DFT results

CuAu-I Ga0.5Al0.5As by r2SCAN -> static dielectric constant ε0 11.7
Al2GeTe (I-42d) by r²SCAN and r²SCAN+rVV10 -> static dielectric constant ε0 12.3